First-principles data

Crystal & Symmetry & Case & Functional & Result \\
\hline
YNbP2 & R-3m & on the lattice of YHfP2 & r2SCAN & in-plane ρ0 × λ (⊥ c) 18.41 10⁻¹⁶ Ω m²; c-axis resistivity–mean free path product 27.72 10⁻¹⁶ Ω m² \\
fcc Ir & #225 & -2.25% uniaxial strain along [111] & LDA & in-plane ρ0 × λ (⊥ c) 3.569 10⁻¹⁶ Ω m²; c-axis resistivity–mean free path product 3.786 10⁻¹⁶ Ω m²; elastic strain energy 15.78 meV atom⁻¹; uniaxial stress (tension positive) -16.25 GPa \\